{"formula": "CaZn", "sg": "Cmcm, no. 63", "case": "(001) surface, top layer CaZn, then CaZn", "xc": "r2SCAN", "direction-averaged surface stress (tensile positive) [N/m]": 0.3}